a perovskite (CaTiO3)_8 cell with Nd occupying 2 of the Ca positions and 1 more left vacant (minimum-energy configuration among those tried, full stress relaxation, space group 25, pseudocubic axes a ≤ b ≤ c) was studied in r2SCAN+rVV10 (remark: not checked against measurements; the perovskite cell's tilts and polarity may come from its cation order), where its mean interoctahedral B–X–B bond angle equals 155.3 °.
perovskite CaTiO3:Mg (1 Mg_Ca per 8 f.u.) (zero stress, Pm, pseudocubic a ≤ b ≤ c) was studied in GGA-PBEsol (remark: not checked against measurements; the perovskite cell's tilts and polarity may come from its cation order), where its mean interoctahedral B–X–B bond angle equals 151.4 ° and its largest departure of a unit-cell angle from 90° equals 1.2 °.